crystal	symmetry	system	theory	remark	result
Co₃YO₆	C2/m	holes	HSE06 with spin–orbit coupling	-	Seebeck coefficient at 900 K and a carrier concentration of 1e+18 cm⁻³ 851 μV/K; Seebeck coefficient at 900 K and a carrier concentration of 1e+19 cm⁻³ 652 μV/K; Seebeck coefficient at 900 K and a carrier concentration of 1e+20 cm⁻³ 454 μV/K; Seebeck coefficient at 900 K and a carrier concentration of 1e+21 cm⁻³ 256 μV/K
MgO	P6₃/mmc	free carriers (electrons)	r²SCAN with spin–orbit coupling	-	Seebeck coefficient at 300 K and a carrier concentration of 1e+18 cm⁻³ -384 μV/K; Seebeck coefficient at 300 K and a carrier concentration of 1e+19 cm⁻³ -196 μV/K; Seebeck coefficient at 300 K and a carrier concentration of 1e+20 cm⁻³ -63 μV/K
La2Mg4RuIr	Amm2	-	DFT (r2SCAN)	-	electric field gradient (EFG) V_zz at iridium nuclei 29.5 ×10²¹ V/m²; iridium electric field gradient (EFG) asymmetry parameter 0.36
LiSrMnBr6	P312	-	hybrid DFT (HSE06)	-	largest magnitude of the magnetisation integrated over one Br-centred atomic sphere 0.13 μ_B
bismuth iridate (100)/indium oxide (100) interface	-	-	r²SCAN+rVV10	this method failed a lab check: work of separation	work of separation W_sep 1.18 J/m^2
AuPtPdTe₄	Imma	197Au Mössbauer effect	r²SCAN+rVV10	-	quadrupole splitting ΔE_Q of Au 0.18 mm/s; electric field gradient (EFG) V_zz at gold nuclei 1.63 ×10²¹ V/m²; gold electric field gradient (EFG) asymmetry parameter 0.65
CsRbAuH3	P63/mmc	-	DFT (r2SCAN)	-	electric field gradient (EFG) V_zz at gold nuclei 96.6 ×10²¹ V/m²; gold electric field gradient (EFG) asymmetry parameter 0.00; Au NQCC (absolute value) 1278 MHz; highest NQR transition frequency for Au 639 MHz
VMnLi₂Se₄	P2/m	-	DFT (r2SCAN)	-	electric field gradient (EFG) V_zz at manganese nuclei 0.76 ×10²¹ V/m²; manganese electric field gradient (EFG) asymmetry parameter 0.06; Mn NQCC (absolute value) 6.04 MHz; highest NQR transition frequency for Mn 1.81 MHz; electric field gradient (EFG) V_zz at vanadium nuclei -4.55 ×10²¹ V/m²; vanadium electric field gradient (EFG) asymmetry parameter 0.61
Pd₂CoSc₄	R3̄m	-	r²SCAN with spin–orbit coupling	-	magnetic anisotropy constant K 0.076 MJ/m³; magnetocrystalline anisotropy energy 0.064 meV per magnetic atom
Y₄Ba₃O₉	R32	holes	r²SCAN with spin–orbit coupling	-	(PF/τ)_max (300 K) 11 ×10¹⁰ W/(m K² s); (PF/τ)_max (600 K) 13 ×10¹⁰ W/(m K² s); (PF/τ)_max (900 K) 14 ×10¹⁰ W/(m K² s)
ordered Mg₀.₂Zn₀.₈S	P3m1	free carriers (electrons)	r²SCAN with spin–orbit coupling	-	(PF/τ)_max (300 K) 1.7 ×10¹⁰ W/(m K² s); (PF/τ)_max (600 K) 4.2 ×10¹⁰ W/(m K² s); (PF/τ)_max (900 K) 8.3 ×10¹⁰ W/(m K² s)
ordered SnTe₀.₂Se₀.₈	C2/m	free carriers (electrons)	r²SCAN with spin–orbit coupling	The undoped crystal's own electrons and holes change the coefficient by 10 μV/K or more up to 10¹⁸ per cm³ at 300 K, up to 10¹⁹ at 600 K and up to 10²⁰ at 900 K, and the second set's often at heavier doping and lower temperature too. Those values hang on the gap, and on giving electrons and holes the same relaxation time. r2SCAN usually makes a gap too narrow. HSE06 gives these bands a gap of 0.14 eV	Seebeck coefficient at 900 K and a carrier concentration of 1e+21 cm⁻³ -93 μV/K
L12 Pt3Ga	Pm-3m	-	DFT (r2SCAN)	-	electric field gradient (EFG) V_zz at platinum nuclei -13.6 ×10²¹ V/m²; platinum electric field gradient (EFG) asymmetry parameter 0.00
IrSrGe₂	Cmcm	-	DFT (r2SCAN)	-	electric field gradient (EFG) V_zz at iridium nuclei 6.75 ×10²¹ V/m²; iridium electric field gradient (EFG) asymmetry parameter 0.91
CoAsS	Pmn2₁	H interstitial	hybrid DFT (HSE06)	-	(+1/0) CTL above the VBM 0.37 eV; (+1/0) CTL below the CBM 0.44 eV
PtNi₂Ge	P4/mmm	-	DFT (r2SCAN)	-	electric field gradient (EFG) V_zz at platinum nuclei -23.6 ×10²¹ V/m²; platinum electric field gradient (EFG) asymmetry parameter 0.00
gold(111) deposited on N-terminated Ti₃AlN(111)	-	-	r²SCAN+rVV10	this method failed its lab check	θ_c 10 deg
Fe₂MgCu₃O₈	R3̄m	-	hybrid DFT (HSE06)	-	calculated energy gap 0.14 eV
Ca₂Sb₂S₅	P2₁/c	H interstitial	DD-RSH-CAM	-	(+1/-1) CTL above the VBM 1.48 eV; (+1/-1) CTL below the CBM 0.91 eV
Al₃FeSc₂	P6₃/mmc	-	r²SCAN with spin–orbit coupling	-	Fe orbital moment for magnetization along [120] 0.058 μ_B; orbital moment per Fe atom (M ∥ a) 0.058 μ_B
HgTl₂Cl₃F	Immm	-	r²SCAN+rVV10	-	electric field gradient (EFG) V_zz at mercury nuclei -6.37 ×10²¹ V/m²; mercury electric field gradient (EFG) asymmetry parameter 0.44; Hg NQCC (absolute value) 59.6 MHz; highest NQR transition frequency for Hg 30.7 MHz
ReAg₃Br₂Cl₆	C2/m	-	DFT (r2SCAN)	-	Curie temperature 172 K; mean-field ordering temperature 227 K; Weiss temperature 227 K; spin stiffness D 512 meV Å²; exchange stiffness coefficient 1.4 pJ/m
IrAuF₆	P1̄	193Ir Mössbauer effect	DFT (r2SCAN)	-	quadrupole splitting ΔE_Q of Ir -4.66 mm/s; electric field gradient (EFG) V_zz at iridium nuclei -27.3 ×10²¹ V/m²; iridium electric field gradient (EFG) asymmetry parameter 0.82
ScRh₃(100)/boron carbide (010) interface	-	-	r²SCAN+rVV10	this method failed a lab check: work of separation	work of separation W_sep 4.30 J/m^2
tetragonal CsO₂	-	-	DFT (r2SCAN)	-	O spin moment 0.32 μ_B
bismuth telluride/MoSi₂N₄ heterobilayer	-	-	r²SCAN+rVV10 with HSE06 band edges	-	conduction band offset ΔE_c (positive if lower in the bottom layer) -1.512 eV
Ir₂Ba₂As₂N	P1̄	193Ir Mössbauer effect	DFT (r2SCAN)	-	quadrupole splitting ΔE_Q of Ir -0.72 mm/s; electric field gradient (EFG) V_zz at iridium nuclei -4.54 ×10²¹ V/m²; iridium electric field gradient (EFG) asymmetry parameter 0.41
Ca2BiF	P21/c	Bi vacancy	DD-RSH-CAM	-	(+2/+1) CTL above the VBM 0.52 eV; (+2/+1) CTL below the CBM 1.23 eV; (+1/0) CTL above the VBM 1.58 eV; (+1/0) CTL below the CBM 0.17 eV
CuIrSc₂	P4/mmm	-	DFT (r2SCAN)	-	electric field gradient (EFG) V_zz at iridium nuclei -6.22 ×10²¹ V/m²; iridium electric field gradient (EFG) asymmetry parameter 0.00
Ir₂Y₇Se₂	Imm2	193Ir Mössbauer effect	DFT (r2SCAN)	-	quadrupole splitting ΔE_Q of Ir 4.78 mm/s; electric field gradient (EFG) V_zz at iridium nuclei 27.2 ×10²¹ V/m²; iridium electric field gradient (EFG) asymmetry parameter 0.95
BiTa7O19	P-6c2	at 300 K	DFT (r2SCAN)	-	thermal-conductivity-weighted median phonon group velocity 2.7 km/s
IrNb₃N	Cmcm	-	DFT (r2SCAN)	-	electric field gradient (EFG) V_zz at iridium nuclei 28.4 ×10²¹ V/m²; iridium electric field gradient (EFG) asymmetry parameter 0.62; Ir NQCC (absolute value) 560 MHz; highest NQR transition frequency for Ir 297 MHz